Computed values

Q: What does DD-r2SCAN give for a complex of a N atom occupying a C lattice site and the Si vacancy in 4H-silicon carbide (on the hexagonal site of C and the quasi-cubic site of Si, net spin 2 μB at charge -1 and 1 μB at charge -2) (remark: such values missed their lab check)?
A: The reorganization energy in charge state -1, from the optimized geometry of charge state -2 is 0.35 eV, the Huang–Rhys factor S for relaxation in charge state -1 from the geometry of charge state -2 is 4.7, the effective phonon energy at charge -1, -1/-2 configuration coordinate is 64 meV, the reorganization energy in charge state -2, from the optimized geometry of charge state -1 is 0.35 eV, the Huang–Rhys factor S for relaxation in charge state -2 from the geometry of charge state -1 is 4.5 and the effective phonon energy at charge -2, -1/-2 configuration coordinate is 68 meV.

Q: What does r2SCAN give for a F atom occupying an O lattice site in corundum (alumina) (net spin 1 μB at charge 0 and 0 μB at charge -1) (remark: one charge is never the lowest (negative U); it has rearranged away from the named sites; from an extrapolated curve; such values missed their lab check)?
A: The reorganization energy in charge state -1, from the optimized geometry of charge state 0 is 2.13 eV.

Task: estimate the HSE06 result for the Ta interstitial in gallium nitride (GaN) (net spin 0 μB at charge +3 and 1 μB at charge +2) (remark: the same atoms are lower as another defect; such values missed their lab check).
Answer: reorganization energy in charge state +3, from the optimized geometry of charge state +2 0.65 eV, Huang–Rhys factor S for relaxation in charge state +3 from the geometry of charge state +2 27, effective phonon energy at charge +3, +3/+2 configuration coordinate 20 meV, reorganization energy in charge state +2, from the optimized geometry of charge state +3 0.62 eV, Huang–Rhys factor S for relaxation in charge state +2 from the geometry of charge state +3 35 and effective phonon energy at charge +2, +3/+2 configuration coordinate 14 meV

Task: estimate the DD-r2SCAN result for an Au atom occupying a Hf lattice site in HZO (HfZrO₄) in Pc, #7 (net spin 1 μB at charge -4 and 0 μB at charge -5, in a metastable form at charge -4) (remark: one charge is never the lowest (negative U); it has rearranged away from the named sites; an unsure charge correction; such values missed their lab check).
Answer: reorganization energy in charge state -4, from the optimized geometry of charge state -5 1.08 eV, Huang–Rhys factor S for relaxation in charge state -4 from the geometry of charge state -5 44, effective phonon energy at charge -4, -4/-5 configuration coordinate 20 meV, reorganization energy in charge state -5, from the optimized geometry of charge state -4 1.15 eV, Huang–Rhys factor S for relaxation in charge state -5 from the geometry of charge state -4 44 and effective phonon energy at charge -5, -4/-5 configuration coordinate 21 meV